DFT results

the dication [ScCl(H₂O)₅]²⁺ in water (octahedral, singlet) was studied in ωB97M-V/SMD//B3LYP-D4 with no outer waters, where its Sc charge in Knizia's intrinsic atomic orbital scheme equals 1.39 e, its IAO partial charge on coordinated Cl equals -0.48 e, its ⟨q_IAO⟩ of the H₂O ligands equals 0.22 e and its q_IAO(most positive H) equals 0.452 e.